Simulation summary

compound	case	method	remark	¹⁷O C_Q [MHz]	electric field gradient asymmetry parameter
a-InGaZnO4 model prepared by cooling at 3 K/ps	O atom (bonded to 1 In, 1 Ga and 1 Zn; to 1 In, 1 Ga and 2 Zn without the defect; 3.78 Å from the defect) at interstitial H (charge +1; as a hydroxyl; nearest metals Zn at 2.4 Å, Zn at 2.5 Å, In at 2.7 Å, Ga at 2.7 Å and Zn at 2.8 Å)	r2SCAN meta-GGA	such values missed their lab check; a learned potential made the glass; includes a lasting rearrangement of the glass	3.92	0.69